When Ga$_2$Y$_4$Te (I$\bar{4}$2d, #122) is calculated with DFT-r2SCAN, the nearest neighbours (Y–Ga) is 2.89 Å and the nearest neighbours (Y–Te) is 3.06 Å.